Simulation summary

HSE06 hybrid DFT predicts that BiAl2SbP2TeS8 in #1 has a theoretical minimum direct band gap of 0.80 eV.
r2SCAN meta-GGA predicts that NaErO2 in R-3m has a theoretical density of 6.91 g/cm^3 and a decomposition energy ΔE_d (compound minus competing phases) of 5 meV per atom.
HSE06, on the structure from r²SCAN+U, of the electrons alone, at long wavelengths predicts that pseudobrookite Fe2TiO5 has a refractive index (RI) of 2.276 and a birefringence magnitude of 0.046. In the lab, Fe2TiO5 (Cmcm) shows a refractive index of 2.39 (pseudobrookite, at 589 nm).
r²SCAN+rVV10 gives SnSb4 in #166 an incompressibility of 61 GPa.
r²SCAN+rVV10 predicts that Sc4SbTe3 in Pm-3m has a theoretical density of 5.66 g/cm^3, a decomposition energy ΔE_d (compound minus competing phases) of 52 meV per atom, a cohesive energy per atom of 4.67 eV/atom and a density of states at the Fermi level of 0.60 per eV per atom.
Meep, on r²SCAN predicts that Hf2Pt4InSn in P-3m1 has a dense L/S contrast of the mask of 95.0 % and a best focus (BF) difference between two pitches on the photomask of 6.6 nm.
r2SCAN meta-GGA gives a (0001)-oriented surface of Ta5N6 in #193 a surface energy σ of 2.4 J/m².
r²SCAN+rVV10 gives Mg4SbBr5 in I41/amd a V/N of 26 A^3/atom.
r2SCAN meta-GGA gives Sc2NbN3 in #164 a V/N of 11 A^3/atom.
r²SCAN+rVV10 predicts that K2MgSiTe4 in #121 has a dn_avg/dP of 51.64 10⁻³ per GPa, a maximum stress-optic constant C of 39.59 per TPa, a highest AO figure of merit for longitudinal acoustic waves of 87.37 10⁻¹⁵ s³/kg and a maximum Brillouin figure of merit n⁷p²/(ρv) of 1344 10⁻⁹ m² s/kg.
HSE06 hybrid DFT predicts that Fe4B6O13 in #121 has a net magnetic moment μ of 0.0 μ_B/atom.
r²SCAN+U predicts that Li2FeInO4 in #119 has a theoretical density of 5.16 g/cm^3 and a decomposition energy ΔE_d (compound minus competing phases) of 29 meV per atom.
DFT (PBEsol) gives a (111)-oriented surface of Zr3NiAl2N in #227 (NSP calculation) a surface energy σ of 2.1 J/m².
Boltzmann equation in r²SCAN+U predicts that LiFe2AlRh2O8 in #96 (temperature: 300, grain: 50) has a r2SCAN+U BTE mode-averaged phonon linewidth normalized by frequency at 300 K of 0.86 % and a coherence fraction κ_C/κ_L at 300 K (r2SCAN+U, BTE) of 1.96 %.
r2SCAN meta-GGA gives the (0001) surface of Ta2Ru4ZnSn in R-3m an E_vac − E_F of 4.3 eV.
r²SCAN+rVV10 predicts that HfSn2S4 in #62 has a theoretical VBM–CBM gap of 0.3 eV.